Computed values

Task: estimate the PBEsol result for NbVMo2 (Fm-3m, No. 225) (remark: without LO-TO splitting).
Answer: top optical phonon 277 cm-1

Q: What does r2SCAN give for Pt2Te2SeS (Pm)?
A: The density is 9.125 g/cm³, the mean distance to the nearest neighbour is 2.553 Å, the lattice constant a is 5.324 Å, the lattice constant b is 3.864 Å, the lattice constant c is 6.690 Å and the β of the conventional cell is 90.22 °.

Q: What does r2SCAN give for Sr6ZrSe8 (Fm-3m, No. 225)?
A: The hole mass (harmonic mean over directions) is 0.612 m_e.

Q: What does PBEsol give for Ag6BiSb (Pmm2, No. 25)?
A: The theoretical band gap is 0.0 eV.